DFT results

Q: What does ωB97M-V/SMD//B3LYP-D4 with no outer waters give for the neutral complex [Zr(C7H3NO4)(OH)2(H2O)2] in water (pentagonal bipyramidal, singlet, ligand bound by 2 carboxyl O and 1 ring N; ligand, in any protonation state: dipicolinate)?
A: The highest WBI among the Zr–H2O bonds is 0.33.